* Sn8S2Se3Te3 (space group Pmm2), +2% biaxial strain in the (010) plane: rev-vdW-DF2 (remark: doubtful: the gap is so narrow that the bands may be crossed or inverted) calculated band gap 0.03 eV
* Zn$_{2}$MgO$_{3}$ (space group P6$_{3}$mc), ε$_{biax}$ = +3% in the (10-10) plane: rigid-ion Morse (force field) strain energy E$_{s}$ 9.578 meV per atom, ⟨σ$_{∥}$⟩ (tension positive) 4.451 GPa